{"compound": "SrPd2In", "space_group": "R-3m", "method": "r2SCAN", "volume [Å³ per atom]": 24}
{"compound": "K2NaTlP2", "space_group": "Ibam", "method": "r²SCAN+rVV10", "distance to the next valence band [eV]": 0.12}
{"compound": "Cs3Mo2I9", "space_group": "P63/mmc", "method": "r²SCAN+U+rVV10", "largest spin moment within a sphere [μB]": 2.48, "best other order less best altermagnet [meV per magnetic atom]": -4.5}
{"compound": "SrCa3Pd", "space_group": "Pm-3m", "method": "r2SCAN", "reflectance (450 nm) [%]": 59, "reflectance (550 nm) [%]": 67, "reflectance (633 nm) [%]": 65, "reflectance (650 nm) [%]": 66}
{"compound": "CaYIrPd", "space_group": "F-43m", "method": "r2SCAN", "electrons per atom (filled shells, Y 4d)": 2.1, "band centre from the Fermi level (filled shells, Y 4d) [eV]": -2.39, "electrons per atom (filled shells, Ir 5d)": 8.4, "band centre from the Fermi level (filled shells, Ir 5d) [eV]": -1.94, "electrons per atom (filled shells, Pd 4d)": 9.5, "band centre from the Fermi level (filled shells, Pd 4d) [eV]": -2.96}
{"compound": "La4N2S", "space_group": "C2/m", "method": "r2SCAN", "unscreened plasma energy of free electrons [eV]": 1.59, "least unscreened plasma energy over polarisations [eV]": 1.35, "lowest plasmon [eV]": 11.67, "sunlight absorbed by an opaque piece [%]": 60, "daylight through a 10 nm film [%]": 65, "width of hyperbolic range [eV]": 0.00}
{"compound": "LiYbSb", "space_group": "Pnma", "method": "r2SCAN", "mean Bader charge (Li) [e]": 0.85, "mean Bader charge (Yb) [e]": 1.32, "mean Bader charge (Sb) [e]": -2.17}
{"compound": "Na2Mg2AsP", "space_group": "P4mm", "method": "r2SCAN", "hole mass (in the ab plane) [m_e]": 0.52, "hole mass (along c) [m_e]": 3.1}
{"compound": "Ti5Rh3", "space_group": "P4/mmm", "method": "r2SCAN", "volume [Å³ per atom]": 15}
{"compound": "NbVIrPt", "space_group": "Pmmm", "method": "r2SCAN", "quadrupole coupling size (V) [MHz]": 0.378, "highest NQR line (V) [MHz]": 0.075}
{"compound": "SrRuPF", "space_group": "P4/nmm", "method": "r2SCAN", "volume [Å³ per atom]": 17}
{"compound": "YPd", "space_group": "Pnma", "method": "r2SCAN", "mean Bader basin volume (Y) [Å³]": 16.3, "mean Bader basin volume (Pd) [Å³]": 28.2}
{"compound": "Sc2Ni2Ag", "space_group": "P4/mbm", "method": "r2SCAN", "field gradient Vzz (Sc) [×10²¹ V/m²]": 2.50, "field gradient's asymmetry (Sc)": 0.03, "quadrupole coupling size (Sc) [MHz]": 13.3, "highest NQR line (Sc) [MHz]": 2.85, "field gradient Vzz (Ni) [×10²¹ V/m²]": 5.02, "field gradient's asymmetry (Ni)": 0.11}
{"compound": "Mg4Cu", "space_group": "I4/m", "method": "r2SCAN", "elastic constant (C11) [GPa]": 68.5, "elastic constant (C12) [GPa]": 29.4, "elastic constant (C13) [GPa]": 38.4, "elastic constant (C33) [GPa]": 84.1, "elastic constant (C44) [GPa]": 46.4, "elastic constant (C66) [GPa]": 22.7}
{"compound": "Cu2SiS3", "space_group": "Fdd2", "method": "r2SCAN", "mean Bader basin volume (Cu) [Å³]": 13.4, "mean Bader basin volume (Si) [Å³]": 6.5, "mean Bader basin volume (S) [Å³]": 23.8}
{"compound": "RbErP2O7", "space_group": "P21/c", "method": "r2SCAN", "mean electron mass [electron masses]": 0.53}
{"compound": "CeYbSe3", "space_group": "Cmcm", "method": "HSE06", "theoretical least direct gap [eV]": 1.06}
{"compound": "BaCuSb", "space_group": "P-6m2", "method": "r²SCAN+rVV10", "quadrupole coupling size (Cu) [MHz]": 51.6, "highest NQR line (Cu) [MHz]": 25.8, "field gradient Vzz (Sb) [×10²¹ V/m²]": -7.92, "field gradient's asymmetry (Sb)": 0.00, "quadrupole coupling size (Sb) [MHz]": 104, "highest NQR line (Sb) [MHz]": 31.2}
{"compound": "distrontium ruthenate", "space_group": "I41/acd", "method": "r2SCAN", "field gradient Vzz (Sr) [×10²¹ V/m²]": 4.56, "field gradient's asymmetry (Sr)": 0.96, "quadrupole coupling size (Sr) [MHz]": 33.6, "highest NQR line (Sr) [MHz]": 5.16}
{"compound": "KZnNpS3", "space_group": "Cmcm", "system": "237Np Mössbauer spectrum", "method": "r²SCAN+rVV10", "isomer shift against NpAl2 (Np) [mm/s]": 23}
{"compound": "CaNi2Sn", "space_group": "Pmma", "method": "r2SCAN", "electrons per atom (filled shells, Ni 3d)": 9.0, "band centre from the Fermi level (filled shells, Ni 3d) [eV]": -1.71, "electrons per atom (filled shells, Sn 5s)": 1.6, "band centre from the Fermi level (filled shells, Sn 5s) [eV]": -7.70, "electrons per atom (filled shells, Sn 5p)": 3.3, "band centre from the Fermi level (filled shells, Sn 5p) [eV]": -2.89}
{"compound": "Li3Ca3Bi2Sb", "space_group": "P-62m", "method": "r²SCAN shifted to the HSE06 gap+SOC", "refractive index at long wavelengths": 3.16, "electronic permittivity": 10.0, "refractive index at 589 nm": 4.31, "birefringence at long wavelengths": 0.014, "birefringence at 589 nm": 0.958, "onset of direct absorption at 1 per μm [eV]": 1.14}
{"compound": "C17H15NO3", "space_group": "P-1", "method": "r²SCAN+rVV10", "energy above hull [meV/atom]": 195, "cohesive energy [eV/atom]": 5.15, "density [g/cm³]": 1.41}
{"compound": "Pd4PtSn10", "space_group": "R-3m", "method": "r2SCAN", "interband ε2 (3 eV)": 12, "interband ε2 (5 eV)": 6.9}